trigonal RbTlSrCl6 in P-31c | r²SCAN+rVV10 | mean Bader charge (Rb): 0.88 e | mean Bader charge (Tl): 1.41 e | mean Bader charge (Sr): 1.64 e | mean Bader charge (Cl): -0.66 e
tetragonal WPt3 in I4/mmm | r²SCAN | mean Bader charge (W): 1.37 e | mean Bader charge (Pt): -0.46 e
orthorhombic MgPdAl in Pnma | r²SCAN | mean Bader charge (Mg): 1.58 e | mean Bader charge (Pd): -2.87 e | mean Bader charge (Al): 1.29 e
Mg12In3Al in P4/mmm | r²SCAN | mean Bader charge (Mg): 1.15 e | mean Bader charge (In): -3.32 e | mean Bader charge (Al): -3.84 e
CoNi3Si4 in P21/m | r²SCAN | mean Bader charge (Co): -0.58 e | mean Bader charge (Ni): -0.51 e | mean Bader charge (Si): 0.53 e
monoclinic CaLaRhGe2 in C2/m | r²SCAN | mean Bader charge (Ca): 1.36 e | mean Bader charge (La): 1.54 e | mean Bader charge (Rh): -1.06 e | mean Bader charge (Ge): -0.92 e
orthorhombic Ag7Zn2Al2 in Imm2 | r²SCAN | mean Bader charge (Ag): -0.41 e | mean Bader charge (Zn): 0.24 e | mean Bader charge (Al): 1.20 e
tetragonal YTa2Ga2 in I4/mmm | r²SCAN | mean Bader charge (Y): 1.67 e | mean Bader charge (Ta): 0.29 e | mean Bader charge (Ga): -1.13 e
orthorhombic Ag3BS4 in Pmn2_1 | r²SCAN | mean Bader charge (Ag): 0.49 e | mean Bader charge (B): 1.67 e | mean Bader charge (S): -0.78 e
LiDyW2O8 in P2/c | r²SCAN | mean Bader charge (Li): 0.92 e | mean Bader charge (Dy): 2.30 e | mean Bader charge (W): 3.10 e | mean Bader charge (O): -1.18 e
AcCoIrO6 in P312 | r²SCAN+U | mean Bader charge (Co): 1.55 e | mean Bader charge (Ac): 2.42 e | mean Bader charge (Ir): 2.25 e | mean Bader charge (O): -1.04 e
orthorhombic Pt2Si3 in Pnma | r²SCAN | mean Bader charge (Pt): -1.41 e | mean Bader charge (Si): 0.94 e
tetragonal TiCoPd2 in P4/mmm | r²SCAN | mean Bader charge (Ti): 1.51 e | mean Bader charge (Co): -0.05 e | mean Bader charge (Pd): -0.73 e
triclinic C6H16F2N2O6SU in P-1 | r²SCAN+rVV10 | mean Bader charge (F): -0.76 e
monoclinic Hf2V4Ga3N3 in C2/c | r²SCAN | mean Bader charge (Hf): 1.73 e | mean Bader charge (V): 1.14 e | mean Bader charge (Ga): -0.85 e | mean Bader charge (N): -1.82 e
tetragonal VWRhIr in I-4m2 | r²SCAN | mean Bader charge (V): 1.14 e | mean Bader charge (W): 0.72 e | mean Bader charge (Rh): -0.70 e | mean Bader charge (Ir): -1.17 e